Simulation summary

Calculations on the initial uptake of HfCl4 after the inhibitor aniline (100 Pa; a layer with a one-molecule gap in each cell wherever it stays) on bare Mo(110) vs. a-SiO2 (4.1 OH/nm²) (precursor at 10 Pa) with transition-state theory on rev-vdW-DF2//r²SCAN+rVV10 (no better than guessing on published processes) (remark: this method missed its lab check on sticking probabilities; first steps on ideal surfaces, not a film's selectivity; one patch of a glass that a learned potential made; the slab has a lower form; this approach missed its lab check on selectivity; uptake on Mo(110) may be too high) yield a log10 of the relative uptake rate on Mo(110) versus SiO2 at 150 °C of 0.1, a log10 of the relative uptake rate on Mo(110) versus SiO2 at 250 °C of 0.4 and a log10 of the relative uptake rate on Mo(110) versus SiO2 at 350 °C of 1.0.